{"formula": "SiGeO4 with the STF topology at 375 K and 6 bar", "xc": "PBE-D3(BJ)", "ΔE vs. quartz [kJ/mol per T]": 17.8}
{"formula": "boron-doped silicon (1×10¹⁸ cm⁻³) topped by 40 nm doped with arsenic to 6×10²⁰ cm⁻³, after a drive-in of 0.0015 s at 1250 °C", "xc": "VASP (r²SCAN) with the Fermi model", "advance of the dopant front during drive-in [nm]": 2.87, "R_□ [Ω/sq]": 160, "junction slope [nm/decade]": 0.489, "active dopant concentration at the surface [10¹⁹ cm⁻³]": 19.2}